formula  system  method  remark  apparent barrier (transition state vs. separated reactants) [eV]  E$_{TS}$ − E$_{IS}$, with the adsorbed state as initial state (IS) [eV]
methylated amorphous SiO$_2$ with 2.8 Si-CH$_3$/nm² and 1.4 OH/nm² (model of SiOCH)  reaction [C2H3O2]* + Ru(cymene)(chd) → [C2H3O2]Ru(cymene)* + chd (Ru(cymene)(chd) = (1,3-cyclohexadiene)(p-cymene)ruthenium) at a full inhibitor layer of acetic acid (bound by AcOH + OH* → C2H3O2* + H2O; 0.7 per nm²), 1.45 nm² cell  optB88-vdW//r²SCAN+rVV10  not checked against measurements; from a constrained structure, not a true saddle; one patch of a glass that a learned potential made; the constraint may raise the top; the slab may have a lower form; the true top may be higher  2.01  3.07